Computed values

| compound | case | theory | shortest bond from adsorbate H to surface In [Å] | largest change in B-H bond length on adsorption [Å] |
|---|---|---|---|---|
| B$_{2}$H$_{6}$/InP(110) adsorption system with a bare substrate | coverage 0.68 per nm², intact | r2SCAN+rVV10 | 2.31 | 0.032 |